{"formula": "D023-VAl3", "sg": "I4/mmm", "xc": "DFT (r2SCAN)", "states at the Fermi level [per eV per atom]": 0.49}
{"formula": "Ca2AgNiN2", "sg": "Pmmm", "xc": "DFT (r2SCAN)", "states at the Fermi level [per eV per atom]": 0.21}
{"formula": "YAl4Sn", "sg": "F-43m", "xc": "DFT (r2SCAN)", "states at the Fermi level [per eV per atom]": 0.55}
{"formula": "Zr2IrAl3", "sg": "R-3m", "xc": "DFT (r2SCAN)", "states at the Fermi level [per eV per atom]": 0.51}
{"formula": "YbPdH3", "sg": "Pm-3m", "xc": "DFT (r2SCAN)", "states at the Fermi level [per eV per atom]": 0.26}
{"formula": "NbNiGe", "sg": "I4/mmm", "xc": "DFT (r2SCAN)", "states at the Fermi level [per eV per atom]": 0.32}
{"formula": "Cr3MnNi12", "sg": "P4/mmm", "xc": "DFT (r2SCAN)", "states at the Fermi level [per eV per atom]": 1.04}
{"formula": "Ba4Hg3Tl", "sg": "I4/mmm", "xc": "DFT (r2SCAN)", "states at the Fermi level [per eV per atom]": 0.70}
{"formula": "Zr2Te", "sg": "Pnma", "xc": "DFT (r2SCAN)", "states at the Fermi level [per eV per atom]": 0.63}
{"formula": "Y2CuZn", "sg": "P4/mmm", "xc": "DFT (r2SCAN)", "states at the Fermi level [per eV per atom]": 0.62}
{"formula": "Pt2Cu3Zn", "sg": "Cmmm", "xc": "DFT (r2SCAN)", "states at the Fermi level [per eV per atom]": 0.30}
{"formula": "Ti2IrAl", "sg": "F-43m", "xc": "DFT (r2SCAN)", "states at the Fermi level [per eV per atom]": 0.55}